First-principles data

When Ba₂HfSe₄ (space group P2₁/m) (+3.38% shear strain between [100] and [010]) is calculated with hybrid DFT (HSE06), the theoretical E_gap is 3.01 eV.

Experimentally, YTaO4 (phase not stated) at ambient pressure has an optical gap of 5.0 eV (luminescence excitation spectrum). When YTaO₄ (space group P-4m2) (at 5 GPa) is calculated with GW (G₀W₀@LDA), the theoretical E_gap is 3.94 eV.

We ran hybrid DFT (HSE06) on Mg₄MnCd₃S₄Te₄ (space group Cm) (+3% uniaxial strain along [010]) and found that its theoretical E_gap is 2.28 eV.

When In₂AgAu₃Sn₃ (space group P3m1) (+2.25% shear strain between [11-20] and [0001]) is calculated with DFT (r2SCAN), the theoretical E_gap is 0.00 eV.

Experimentally, unstrained Mg2Si (antifluorite, Fm-3m) has a band gap of 0.77 eV (0 K, indirect). We ran vdW-DF-C09 on anticotunnite Mg₂Si (+1.6% uniaxial strain along [001]) and found that its theoretical E_gap is 0.00 eV.

In the lab, unstrained AgGaP2Se6 (β, trigonal) shows a band gap of 1.91 eV. We ran r2SCANh on AgGaP₂Se₆ (space group P-31c) (-1% biaxial strain in the (0001) plane) and found that its theoretical E_gap is 1.53 eV.

When Ni₂In (space group Cmcm) is calculated with hybrid DFT (HSE06), the theoretical E_gap is 0.00 eV.

We ran hybrid DFT (HSE06) on Ti6RuGa2 (space group P-62m) and found that its theoretical E_gap is 0.00 eV.